Calculated properties

fluorine-passivated Si(100)-2×1 surface with one fluorine atom on each dimer atom, etch step (*Si)2(*SiF)SiF + HF(g) → (*Si)(*SiF)SiF2 + *SiH (HF breaking the Si-Si back bond; doped with As; As in place of a subsurface Si, two bonds from the site), A_cell = 1.18 nm² by transition-state theory on rev-vdW-DF2//r2SCAN+rVV10 (remark: r2SCAN+rVV10 missed its lab check on barriers; a state is metallic, and so sensitive to the k-mesh; for very heavy doping, and the dopant's effect is uncertain by about 0.1 eV) → log10(r/s⁻¹) for barrier crossing per vacant site from the gas at 1 Torr and 25 °C -15.5, log10(r/s⁻¹) for barrier crossing per vacant site from the gas at 1 Torr and 250 °C -7.5, log10(r/s⁻¹) for barrier crossing per vacant site from the gas at 1 Torr and 600 °C -3.1, log10 of the elementary-step rate constant in s⁻¹ from the adsorbed state at T = 25 °C -11.9, log10 of the elementary-step rate constant in s⁻¹ from the adsorbed state at T = 250 °C -1.5, log10 of the elementary-step rate constant in s⁻¹ from the adsorbed state at T = 600 °C 4.0